Simulation summary

| compound | space group | functional | result |
|---|---|---|---|
| Rb$_{3}$OsH$_{7}$ | Fmm2 | DFT (r2SCAN) | r²SCAN energy gap without spin-orbit interaction 3.03 eV |
| AgAlBr$_{4}$ | P-42c | r²SCAN+rVV10 | in-plane (ab) hole effective mass 2.6 m_0; m*$_{h}$,∥c 1.4 m_0 |
| Sc$_{5}$Ta | Amm2 | DFT (r2SCAN) | shortest Sc–Sc bond length 3.09 Å; nearest-neighbour Sc–Ta distance 3.09 Å |
| Sr$_{2}$CuAg$_{4}$Al$_{5}$ | Amm2 | DFT (r2SCAN) | Sr 4d PDOS at E$_{F}$ (states/eV/Sr atom) 0.49; Cu 3d PDOS at E$_{F}$ (states/eV/Cu atom) 0.071; Ag 4d PDOS at E$_{F}$ (states/eV/Ag atom) 0.040; Al 3p PDOS at E$_{F}$ (states/eV/Al atom) 0.30 |
| KCuRuF$_{6}$ | C2 | DFT (r2SCAN) | magnetisation μ$_{0M}$ 0.16 T |
| La$_{2}$Pd$_{3}$AgGa$_{4}$ | P-4m2 | DFT (r2SCAN) | lanthanum electric field gradient (V$_{zz}$) 5.09 ×10²¹ V/m²; EFG asymmetry parameter η at the La site 0.02; modulus of the lanthanum nuclear quadrupole coupling e²Qq/h 25.3 MHz; position of the highest-frequency peak in the lanthanum NQR spectrum 5.43 MHz; silver electric field gradient (V$_{zz}$) 3.29 ×10²¹ V/m²; EFG asymmetry parameter η at the Ag site 0.00 |
| Cs$_{2}$NaTlI$_{4}$ | P2/m | r²SCAN+rVV10 | E$_{form}$ -1.4 eV atom⁻¹ |
| Hg$_{4}$TeSe$_{2}$S | I-42m | r²SCAN+rVV10 | D(E$_{F}$) with spin-orbit interaction 0.001 per eV per atom |
| K$_{2}$LiCuF$_{6}$ | Fm-3m | hybrid DFT (HSE06) | calculated energy gap 4.0 eV |
| AgMo$_{2}$O$_{2}$(PO$_{4}$)(P$_{2}$O$_{7}$) | P2$_{1}$/c | hybrid DFT (HSE06) | calculated energy gap 2.8 eV |
| C22H22N4 | P-1 | r²SCAN+rVV10 | electron effective mass for density of states calculations 5.5 m_0; conduction band effective density of states N$_{c}$ at 300 K 3.2e+20 per cm³; ΔE to next CB 0.16 eV; effective mass of a hole (m*$_{h}$) 8.6 m_0; hole DOS effective mass 7.8 m_0; valence-band effective DOS at 300 K 5.5e+20 per cm³ |
| C$_{12}$H$_{6}$F$_{6}$N$_{2}$O | C2/c | r²SCAN+rVV10 | average volume per atom 10 Å3/atom |
| Sr$_{2}$Mg$_{4}$AlSn$_{3}$ | P-4m2 | DFT (r2SCAN) | mean imaginary dielectric constant ε₂ due to interband transitions at wavelengths of 800 to 2500 nm 10 |
| C$_{14}$H$_{13}$BN$_{6}$ORuS | P-1 | r²SCAN+rVV10 | Bader partial charge averaged over Ru sites 1.12 e; Bader partial charge averaged over B sites 2.20 e; Bader partial charge averaged over C sites 0.21 e; Bader partial charge averaged over O sites -1.23 e; Bader partial charge averaged over N sites -0.93 e; Bader partial charge averaged over H sites 0.03 e |
| Cs2CuPdO4 | Amm2 | r²SCAN+U | density of electronic states at ε$_{F}$ 0.67 per eV per atom |
| IrZn$_{2}$ | Pnma | DFT (r2SCAN) | volume-normalized absorption cross section of a small nanosphere in water (400–700 nm) 15 μm²/μm³; volume-normalized absorption cross section of a small nanosphere in water (700–1350 nm) 6.8 μm²/μm³ |